DFT results

methylated a-SiO2 (SiOCH model) with 2.8 Si-CH3 and 1.4 OH per nm², reaction O-H* + Hf(MeCp)2Me2 → O-Hf(MeCp)Me2* + MeCpH (Hf(MeCp)2Me2 = dimethylbis(methylcyclopentadienyl)hafnium), 1.45 nm² periodic slab, gas held at 10 Pa by transition-state theory on ωB97M-V//r²SCAN+rVV10 (remark: r2SCAN+rVV10 missed its lab check on sticking probabilities; one patch of a glass that a learned potential made; the slab may have a lower form; with estimated vibrations) => log10 of the surface reaction rate constant relative to the adsorbed state, k in s⁻¹, T = 250 °C -1.9
wurtzite CoO(0001) with 5.7 bridging OH per nm² (a model of cobalt's native oxide), reaction O-H* + Ru(EtCp)2 → O-Ru(EtCp)* + EtCpH (Ru(EtCp)2 = bis(ethylcyclopentadienyl)ruthenium), 1.40 nm² cell, gas at 10 Pa by transition-state theory on HSE06-D3(BJ)//r²SCAN+rVV10 (remark: r2SCAN+rVV10 missed its lab check on sticking probabilities) => log10 of the surface reaction rate constant relative to the adsorbed state, k in s⁻¹, T = 250 °C -6.8
clean TiN (100) facet, reaction BuNH2 → C4H10N* + H* (by N-H scission, with the H going to the surface's N; BuNH2 = butylamine), 1.16 nm² periodic slab, gas held at 10 Pa by transition-state theory on optB88-vdW//r²SCAN+rVV10 (remark: r2SCAN+rVV10 missed its lab check on sticking probabilities) => log10 of the surface reaction rate constant relative to the adsorbed state, k in s⁻¹, T = 250 °C 3.7
β-Si3N4(0001) with 6.0 OH/nm² and 6.0 NH/nm², reaction O-H* + Ru(PhEt)(Et-chd) → O-Ru(Et-chd)(PhEt·H)* (Ru(PhEt)(Et-chd) = (1-ethyl-1,4-cyclohexadiene)(ethylbenzene)ruthenium), 1.50 nm² periodic slab, gas held at 10 Pa by transition-state theory on optB88-vdW//r²SCAN+rVV10 (remark: r2SCAN+rVV10 missed its lab check on sticking probabilities; a lower path may exist; the slab has a lower form; with estimated vibrations) => log10 of the surface reaction rate constant relative to the adsorbed state, k in s⁻¹, T = 250 °C 1.1
amorphous HfO2 with 6.7 OH per nm², reaction OH* + CF3C2H4SH → C3H4F3S* + H2O, 1.19 nm² cell, gas at 10 Pa by transition-state theory on rev-vdW-DF2//r²SCAN+rVV10 (remark: this method missed its lab check on sticking probabilities; one patch of a glass that a learned potential made; with estimated vibrations) => log10 of the surface reaction rate constant relative to the adsorbed state, k in s⁻¹, T = 250 °C 12.7
bare Mo(110), reaction [C4H9S]* + Mo(CO)6 → [C4H9S]Mo(CO)5* + CO at a full inhibitor layer of butanethiol (bound by BuSH → C4H9S* + ½ H2; 5.9 per nm²), 1.54 nm² cell, gas at 10 Pa by transition-state theory on rev-vdW-DF2//r²SCAN+rVV10 (remark: not checked against measurements; a structure isn't fully relaxed; from a constrained structure, not a true saddle; with estimated vibrations) => log10 of the surface reaction rate constant relative to the adsorbed state, k in s⁻¹, T = 250 °C -39.3
hydroxylated m-ZrO2(-111) with 4.5 bridging OH/nm², reaction Ru(EtCp)2 → Ru(EtCp)* + EtCp* (Ru(EtCp)2 = bis(ethylcyclopentadienyl)ruthenium), 1.33 nm² periodic slab, gas held at 10 Pa by transition-state theory on HSE06-D3(BJ)//r²SCAN+rVV10 (remark: r2SCAN+rVV10 missed its lab check on sticking probabilities; the saddle may be that of another motion; with estimated vibrations) => log10 of the surface reaction rate constant relative to the adsorbed state, k in s⁻¹, T = 250 °C -11.4
pristine Ru(0001), reaction Hf(OtBu)4 → Hf(OtBu)3* + OtBu* (Hf(OtBu)4 = tetrakis(tert-butoxo)hafnium) at a full inhibitor layer of ethanol (bound by EtOH → C2H5O* + ½ H2; 5.7 per nm²), less one molecule per cell,, 1.57 nm² periodic slab, gas held at 10 Pa by transition-state theory on rev-vdW-DF2//r²SCAN+rVV10 (remark: not checked against measurements; from a constrained structure, not a true saddle; the inhibitors move aside, over an unknown barrier; with estimated vibrations) => log10 of the surface reaction rate constant relative to the adsorbed state, k in s⁻¹, T = 250 °C -22.0
a-Al2O3 (7.2 OH/nm²), reaction MoF6 → MoF5* + F* at a full inhibitor layer of ethanol (bound by EtOH + OH* → C2H5O* + H2O; 5.4 per nm²), 1.11 nm² periodic slab, gas held at 10 Pa by transition-state theory on optB88-vdW//r²SCAN+rVV10 (remark: not checked against measurements; one patch of a glass that a learned potential made; the slab has a lower form; with estimated vibrations) => log10 of the surface reaction rate constant relative to the adsorbed state, k in s⁻¹, T = 400 °C 6.3
amorphous MoO3 with 4.1 OH per nm² (a model of molybdenum's native oxide), reaction Hf(NO3)4 → Hf(NO3)3* + NO3*, 1.46 nm² cell, gas at 10 Pa by transition-state theory on optB88-vdW//r²SCAN+rVV10 (remark: r2SCAN+rVV10 missed its lab check on sticking probabilities; a higher saddle may lie on the way; an unconfirmed saddle; an upper limit; one patch of a glass that a learned potential made; with estimated vibrations) => log10 of the surface reaction rate constant relative to the adsorbed state, k in s⁻¹, T = 250 °C 0.5
Cu2O(100) with 5.6 bridging OH per 100 Å² (model for the native oxide on copper), reaction O-H* + Mo(C6H6)2 → O-Mo(C6H6)(C6H6·H)*, 1.43 nm² periodic slab, gas held at 10 Pa by transition-state theory on rev-vdW-DF2//r²SCAN+rVV10 (remark: this method missed its lab check on sticking probabilities; a lower path may exist; with estimated vibrations) => log10 of the surface reaction rate constant relative to the adsorbed state, k in s⁻¹, T = 250 °C -0.6
pristine W(110), reaction [S]* + HfCp2Cl2 → Cl* + [S]Hf(C5H5)2Cl* (HfCp2Cl2 = dichlorobis(cyclopentadienyl)hafnium) at a full inhibitor layer of butanethiol (bound by BuSH → C4H9* + S* + ½ H2; 2.7 per nm²), 1.48 nm² periodic slab, gas held at 10 Pa by transition-state theory on rev-vdW-DF2//r²SCAN+rVV10 (remark: not checked against measurements; from a constrained structure, not a true saddle; with estimated vibrations) => log10 of the surface reaction rate constant relative to the adsorbed state, k in s⁻¹, T = 250 °C 1.1
Si(100)-(2×1), with one Cl on each dimer atom, reaction Si2H6 → SiH2(SiH3)* + H* (opening one of the surface's Si-Si bonds), 1.18 nm² cell, gas at 10 Pa by transition-state theory on optB88-vdW//r²SCAN+rVV10 (remark: r2SCAN+rVV10 missed its lab check on sticking probabilities; a higher saddle may lie on the way; a lower, reacted state exists; with estimated vibrations) => log10 of the surface reaction rate constant relative to the adsorbed state, k in s⁻¹, T = 250 °C -9.1